| Formula | Symmetry | Theory | one-dimensional r.m.s. amplitude of vibration of terbium atoms at 298 K [Å] | one-dimensional r.m.s. amplitude of vibration of nickel atoms at 298 K [Å] | one-dimensional r.m.s. amplitude of vibration of manganese atoms at 298 K [Å] | one-dimensional r.m.s. amplitude of vibration of oxygen atoms at 298 K [Å] |
|---|---|---|---|---|---|---|
| Tb2NiMnO6 | P21/c | r²SCAN+U | 0.064 | 0.060 | 0.053 | 0.072 |